Calculated properties

* Al5Co6Fe (space group P4/mmm): DFT (r2SCAN) density 6.62 g/cm³, energy above competing phases 14 meV/atom, cohesive energy 4.72 eV/atom, states at Fermi level 0.25 per eV per atom
* Sc3Tl (space group Pm-3m): DFT (r2SCAN) density 6.10 g/cm³, energy above competing phases 8 meV/atom, cohesive energy 3.82 eV/atom, states at Fermi level 0.62 per eV per atom
* Cu3ScSe3 (space group R-3): DFT (r2SCAN) density 6.07 g/cm³, energy above competing phases 24 meV/atom, cohesive energy 4.11 eV/atom [measured: Cu3ScSe3 (trigonal, P-3): density 6.5 g/cm³ (X-ray)]
* CaO2Y2 (space group I4/mmm): r2SCAN+rVV10 density 3.19 g/cm³, energy above competing phases 85 meV/atom, cohesive energy 5.85 eV/atom, states at Fermi level 0.57 per eV per atom